Calculated properties

Crystal, System, Theory, Remark, Zn 2p XPS binding energy shift vs. the mean over Zn atoms in the defect-free film [eV]
amorphous In-Zn oxide (In:Zn = 1:5), "Zn atom (neighbours O at 1.92, 1.95, 1.97 and 2.13 Å; nearest metal Zn at 2.94 Å; 2.45 Å from the defect) at interstitial H (charge +1; as a hydroxyl; nearest metals Zn at 2.4 Å, Zn at 2.4 Å, Zn at 2.5 Å, Zn at 2.8 Å and Zn at 2.8 Å)", r2SCAN ΔSCF, "not checked against measurements; a learned potential made the glass; without the cell's charged background, about 0.2 eV higher per unit of positive charge", -0.13